Computed values

Within r2SCAN meta-GGA, ZrRb2F6 (Cmcm, #63) is found to have a me* along c of 9.2 m_0.

GeAsTe3 (P-31m, #162) was studied in r2SCAN+rVV10, where its conduction-band effective mass parallel to the ab plane equals 0.10 m_0 and its me* along c equals 0.24 m_0.

Within r2SCAN meta-GGA, PdCu3Rb2F12 (R-3m, #166) is found to have a conduction-band effective mass parallel to the ab plane of 8.0 m_0 and a me* along c of 8.8 m_0.

MnZn4Se5 (Cm, #8) was studied in r2SCAN meta-GGA, where its me* along b equals 0.17 m_0, its electron mass 12° off the [101] direction equals 0.18 m_0 and its electron mass 7° off the [10−1] direction equals 0.19 m_0.

C20H34N4O4S2 (P-1, #2) was studied in r2SCAN+rVV10, where its me* at 20° from the (100) plane normal equals 1.1 m_0, its electron mass 15° off the [110] direction equals 1.4 m_0 and its effective electron mass at 5° to the ab-plane normal equals 8.9 m_0.

SnAl2O4F2 (Pnma, #62) was studied in r2SCAN meta-GGA, where its me* along c equals 0.40 m_0, its electron effective mass along the a axis equals 0.45 m_0 and its me* along b equals 0.50 m_0.

Within r2SCAN+rVV10, C3H7N11O2 (Cc, #9) is found to have a me* along b of 4.7 m_0.

Within r2SCAN+rVV10, YLiI3 (P2_1/m, #11) is found to have a me* along b of 0.47 m_0 and a me* along [10−1] of 4.6 m_0.

PtAc4LiO8 (Cmmm, #65) was studied in r2SCAN meta-GGA, where its electron effective mass along the a axis equals 3.8 m_0 and its me* along c equals 3.8 m_0.

CeRb2CsF6 (P2_1/c, #14) was studied in r2SCAN+U, where its me* at 20° from the (100) plane normal equals 0.56 m_0, its me* along [10−1] equals 0.57 m_0 and its me* along b equals 0.61 m_0.

Within r2SCAN meta-GGA, W2O11P2 (Pnma, #62) is found to have a me* along b of 1.4 m_0, an electron effective mass along the a axis of 5.2 m_0 and a me* along c of 8.6 m_0.

HgCrBr3 (R-3) was studied in r2SCAN+U+rVV10, where its conduction-band effective mass parallel to the ab plane equals 4.5 m_0 and its me* along c equals 3.3 m_0.

Within r2SCAN meta-GGA, Nb4Ni5Sn5 (I-4) is found to have a conduction-band effective mass parallel to the ab plane of 0.84 m_0 and a me* along c of 0.89 m_0.

AlMgGd3S7 (P6_3, #173) was studied in r2SCAN meta-GGA, where its me* along c equals 46 m_0.

TmCe2Rb3S6 (C2/m, #12) was studied in r2SCAN+rVV10, where its effective electron mass at 11° to the ab-plane normal equals 0.87 m_0, its me* along b equals 0.95 m_0 and its effective mass of electrons at an angle of 11° to the crystallographic a axis equals 0.97 m_0.

YAcC3N6 (R3, #146) was studied in r2SCAN meta-GGA, where its conduction-band effective mass parallel to the ab plane equals 2.4 m_0 and its me* along c equals 0.84 m_0.

Cu2CoMn3P6O24 (P1, #1) was studied in r2SCAN+U, where its me* at 3° from b equals 2.3 m_0, its me* at 15° from the (100) plane normal equals 8.6 m_0 and its effective electron mass at 5° to the ab-plane normal equals 15 m_0.

RbK5As2 (P3m1) was studied in r2SCAN+rVV10, where its conduction-band effective mass parallel to the ab plane equals 0.19 m_0 and its me* along c equals 0.14 m_0.

Within r2SCAN meta-GGA, CuCs2F4 (I4/mmm, #139) is found to have a conduction-band effective mass parallel to the ab plane of 10 m_0.

AuCs6H5 (C2/m, #12) was studied in r2SCAN+rVV10, where its effective electron mass at 9° to the ab-plane normal equals 0.48 m_0, its me* along b equals 0.49 m_0 and its effective mass of electrons at an angle of 9° to the crystallographic a axis equals 0.51 m_0.

Mg3RbCs2H9 (R-3m, #166) was studied in r2SCAN meta-GGA, where its conduction-band effective mass parallel to the ab plane equals 0.40 m_0 and its me* along c equals 0.42 m_0.

OsNa2O5 (Cc, #9) was studied in r2SCAN meta-GGA, where its me* at 5° from the (100) plane normal equals 3.1 m_0, its me* along b equals 4.8 m_0 and its electron effective mass me* at 5° from c equals 25 m_0.

Mn3CdCl8 (R-3m, #166) was studied in r2SCAN+U+rVV10, where its conduction-band effective mass parallel to the ab plane equals 0.52 m_0 and its me* along c equals 1.4 m_0.

VKI4 (P-1, #2) was studied in r2SCAN+U+rVV10, where its effective mass of electrons at an angle of 10° to the crystallographic a axis equals 4.7 m_0 and its effective electron mass at 19° to the b* axis equals 22 m_0.